Compound, System, Theory, Remark, BE(Hf 4f7/2) relative to E_vac of the surface prior to adsorption (single-line experimental calibration) [eV]
aminated monoclinic HfO2(001) with 3.8 × 10¹⁴ cm⁻² bridging NH2 and 3.8 × 10¹⁴ cm⁻² bridging OH, "Hf atom (in C6H18HfN3; bonded to 3 N, and to N and 2 O of the surface) of the adsorbed product of the step N-H* + Hf(NMe2)4 → N-Hf(NMe2)3* + HNMe2, areal coverage of 0.95 per square nanometer", PBEsol ΔSCF on r²SCAN+rVV10 geometries, "its lab check passed, but had no case like this; the surface is metastable, as it has a lower form; its calibration, in a metal, may not carry over; the product may have lower forms; less sure for a transition metal in a compound", 19.52